When Na3UCl7 (space group P1) is calculated with r2SCAN+U, the volume magnetization μ0M is 0.079 T.
We ran r²SCAN on Na4Pd3IrO8 (space group C2/m) and found that its volume magnetization μ0M is 0.061 T and its spin polarization at the Fermi level is -100 %.